DFT results

lithium cuprate [No. 12] by DFT-LDA (remark: doubtful) => near-Fermi-level density of states (DOS, window half-width ≈ 0.4 eV) 0.442 states/eV per atom
MoTaS4 [No. 187], neutral Va_Mo center, 24-atom cell, from the pure elements by vdW-DF-C09 (remark: doubtful: it includes the strain energy of another functional's geometry) => E_form 6.78 eV